Calculated properties

Ba2CuAgBi2 (No. 187) was studied in DFT-HSE06, where its density equals 7.36 g/cm³ and its energy above competing phases equals 13 meV/atom.
CsNbCl6 (No. 15) was studied in HSEsol, where its calculated least direct gap equals 3.49 eV, its density equals 3.10 g/cm³ and its energy above competing phases equals -41 meV/atom.
YCo4In (No. 216) (double counting: fixed, kelvin: 600) was studied in PBEsol+DMFT at 600 K with a fixed double counting, paramagnetic, where its paramagnet's gap by DMFT equals 0.0 eV, its mass enhancement by DMFT equals 2.3, its electronic heat capacity coefficient γ by DMFT, per formula unit equals 89.1 mJ/(mol K²), its paramagnet's largest lasting local moment along one axis by DMFT equals 0.7 μB and its largest instantaneous local moment along one axis by DMFT equals 1.57 μB.
CsCd4As3 (P4/mmm) was studied in DFT-r2SCAN, where its density equals 5.97 g/cm³, its energy above competing phases equals -18 meV/atom and its cohesive energy equals 2.06 eV/atom.